First-principles data

According to r²SCAN+rVV10, K2Cd2W2Te4Br3Cl3 [R3, #146] has a volume of 29 Å^3/atom.
At the r²SCAN level, Ti2O2N [Pmmn, #59] shows a D_calc of 4.49 g cm⁻³, an E_hull (compound itself excluded from the hull) of 58 meV per atom, a crystal binding energy relative to isolated atoms of 6.68 eV atom⁻¹ and a density of states at the Fermi energy of 0.22 per eV per atom.
According to r²SCAN, SrC6H [P-6m2, #187] has a ΔE_f of -0.2 eV atom⁻¹.
According to r²SCAN, Fe6Ge16Si3 [R-3m] has a shear modulus μ of 53 GPa and a modulus of elasticity of 131 GPa.